{"compound": "ilmenite-type LiNbO3", "space_group": "R-3", "system": "-1% biaxial strain in the (11-20) plane", "method": "GGA-PBEsol", "strain energy per atom [meV atom⁻¹]": 1.075, "half-trace of the in-plane stress tensor (compression negative) [GPa]": -1.588}
{"compound": "TeS2", "space_group": "R-3m", "system": "-2% biaxial strain in the (0001) plane", "method": "r2SCAN+D3(BJ)", "strain energy per atom [meV atom⁻¹]": 7.511, "half-trace of the in-plane stress tensor (compression negative) [GPa]": -2.512}
{"compound": "Zn2Ca", "space_group": "Fd-3m", "method": "PET-MAD-S 1.6 (machine-learned potential)", "average volume per atom [Å³/atom]": 20}
{"compound": "ZnPt3Ca2", "space_group": "R-3m", "method": "GGA-PBEsol", "theoretical E_gap [eV]": 0.0}